Task: estimate the SOGGA result for hexagonal nickel selenide.
Answer: average DOS within approximately ±0.2 eV of the Fermi level 0.587 states/eV per atom, average electron speed at the Fermi level 4.329 10⁵ m/s, Hill-averaged shear modulus G_H 33.51 GPa, aggregate Young's modulus Y (VRH) 93.33 GPa, elastic modulus C11 198.7 GPa and elastic modulus C12 135.8 GPa

Task: estimate the HSE06 result for ordered RbCdP0.5As0.5 (P3m1, No. 156).
Answer: computed lowest direct bandgap 0.330 eV

Q: What does PET-OMat-S (machine-learned potential) give for TaMoRh8 (Cmmm, No. 65) ((001) biaxial strain, ε_∥ = +2%, ε_⊥ = 0)?
A: The E_strained − E_unstrained is 18.89 meV/atom and the mean in-plane stress σ_∥ (positive = tensile) is 9.767 GPa.

Q: What does PET-MAD-S 1.6 (machine-learned potential) give for PdCu4 (P4_2/m, No. 84) (under biaxial strain of -2.4% in the (001) plane)?
A: The E_strained − E_unstrained is 6.353 meV/atom and the mean in-plane stress σ_∥ (positive = tensile) is -3.893 GPa.

Q: What does CHGNet 0.3.0 (machine-learned potential) give for PtCu (Pm-3m, No. 221) (remark: doubtful: the cell is unstable against strain in DFT)?
A: The elastic modulus C11 is 145.2 GPa, the elastic modulus C12 is 184.1 GPa and the elastic modulus C44 is 49.75 GPa.

Q: What does r2SCAN give for Au4Ge (P4/nbm, No. 125)?
A: The average DOS within approximately ±0.2 eV of the Fermi level is 0.210 states/eV per atom.

Task: estimate the HISS result for Nb3Mo5 (Imm2, No. 44).
Answer: computed energy band gap 0.0 eV

Task: estimate the LDA result for ordered NbReS3.5Te0.5 (Pm, No. 6) (remark: doubtful: it includes the strain energy of another functional's geometry).
Answer: formation energy -1.0 eV per atom

Q: What does r2SCAN give for Fe3NiN4 (P-43m, No. 215)?
A: The computed energy band gap is 0.0 eV.

Q: What does HSE06 give for VPt2S3Se3 (Cm, No. 8)?
A: The magnetization M is 0.1 μB per atom.

Q: What does r²SCAN+D3(BJ)-ATM give for Ag4Au4Al (Cm) (+2% biaxial strain in the (001) plane)?
A: The volume is 17 Å³/atom.

Q: What does SevenNet-l3i5 (machine-learned potential) give for ordered Zn0.6Hg0.4Se (R3m, No. 160)?
A: The wavenumber of the lowest-lying optical phonon at the Brillouin zone centre (negative if imaginary) is 20.60 cm^-1.

Q: What does PBEsol give for Ca2HfO4 (I4/mmm, No. 139) (at 15 GPa)?
A: The elastic modulus C33 is 356.5 GPa, the elastic modulus C44 is 56.06 GPa, the Hill-averaged Poisson ratio is 0.314, the v_L (polycrystal) is 7.234 km/s, the polycrystalline shear wave velocity is 3.771 km/s and the elastic Debye temperature θ_D is 536.8 K.

Q: What does PBEsol give for ReIr3 (P63/mmc)?
A: The volume is 14 Å³/atom.

Q: What does MACE-MPA-0 (machine-learned potential) give for Mg3MnO4 (Pmmm, No. 47)?
A: The volume is 10 Å³/atom.

Task: estimate the r2SCAN result for magnesium boron nitride (Mg3BN3) (P4/mmm, No. 123) (remark: without LO-TO splitting).
Answer: highest phonon wavenumber at q = 0 (without LO–TO splitting) 1778 cm^-1

Task: estimate the SCAN+rVV10 result for MnTiZr6 (P-6m2, No. 187).
Answer: computed energy band gap 0.0 eV

Q: What does SOGGA11 give for iron thiogallate (FeGa2S4) (P-3m1, No. 164) (alternating spin-up and spin-down (0001) planes)?
A: The magnetization M is 0.0 μB per atom.

Task: estimate the MS0 result for NbAu5 (Cmmm, No. 65).
Answer: volume 17 Å³/atom

Task: estimate the r2SCAN result for Pd2Se3 (R-3) (on the lattice of Pd2Te3).
Answer: ⟨d_NN⟩ 2.608 Å and average Se-site bond length (4 nearest neighbors) 2.673 Å

Task: estimate the PBEsol result for NaCl-type neptunium monosulfide (under biaxial strain of +2.4% in the (001) plane).
Answer: magnetization M 2.0 μB per atom

Task: estimate the r2SCAN result for Ti4InAs3 (P6_3/mmc, No. 194).
Answer: elastic modulus C33 164.3 GPa, elastic modulus C44 89.20 GPa, Hill-averaged Poisson ratio 0.267, v_L (polycrystal) 5.598 km/s, polycrystalline shear wave velocity 3.156 km/s and elastic Debye temperature θ_D 396.2 K

Q: What does MACE-MPA-0 (machine-learned potential) give for ordered Mg2SnS0.5Te2.5 (P3m1, No. 156)?
A: The incompressibility is 42 GPa.

Q: What does HSE06 give for KTaN2 (Fd-3m, No. 227)?
A: The calculated density is 4.780 g/cm^3, the ⟨d_NN⟩ is 2.350 Å, the lattice parameter a is 8.834 Å and the average Ta-site bond length (4 nearest neighbors) is 1.913 Å.

Q: What does rMS-RPBEl give for MnRuRhGa (R3m, No. 160)?
A: The magnetization M is 0.0 μB per atom.

Q: What does PET-MAD-S 1.6 (machine-learned potential) give for Sr6Pt2Au (P-31m) (-1.2% biaxial strain in the (0001) plane)?
A: The E_strained − E_unstrained is 1.626 meV/atom and the mean in-plane stress σ_∥ (positive = tensile) is -0.566 GPa.

Q: What does r²SCAN-L give for Ca2TiBiSe6 (R-3, No. 148) (remark: doubtful: the average over energy may be far from the value at the Fermi level itself, and can even change the other way)?
A: The average DOS within approximately ±0.2 eV of the Fermi level is 0.652 states/eV per atom.

Q: What does vdW-DF3-opt1 give for YPtP (P-6m2)?
A: The average DOS within approximately ±0.2 eV of the Fermi level is 0.389 states/eV per atom and the average electron speed at the Fermi level is 5.200 10⁵ m/s.

Task: estimate the HSE06 result for ordered CdBe2Se1.5Te1.5 (P3m1, No. 156).
Answer: volume 23 Å³/atom

Task: estimate the PBEsol result for Ti6Co5Fe (Immm, No. 71).
Answer: average DOS within approximately ±0.4 eV of the Fermi level 1.013 states/eV per atom, degree of spin polarisation around E_F 18.06 % and highest spin magnetic moment among all atomic sites 0.807 μB

Task: estimate the SCAN result for CoGa2 (P4/mmm, No. 123).
Answer: average DOS within approximately ±0.2 eV of the Fermi level 0.504 states/eV per atom and average electron speed at the Fermi level 5.503 10⁵ m/s

Q: What does PET-OMat-S (machine-learned potential) give for PtAs (P6_3/mmc, No. 194) (remark: without LO-TO splitting)?
A: The highest phonon wavenumber at q = 0 (without LO–TO splitting) is 166 cm^-1.